Compound & Space group & System & Functional & Calculated band gap [eV] & experiment \\
\hline
galena (PbS) & Fm-3m & -1.5% biaxial strain in the (111) plane & mBJ & 0.9 & unstrained PbS (Fm-3m): band gap 0.41 eV (bulk) \\